The (101) surface plane of Ca4P2O (space group I4/mmm) (top layer half a plane of CaO, then Ca) was studied in DFT (r2SCAN), where its γ_surf equals 0.81 J/m^2.
Within r2SCAN+rVV10, the (110) surface plane of InLa3Te6 (space group Cmc21) (top layer Te, then LaTe) is found to have a γ_surf of 0.56 J/m^2.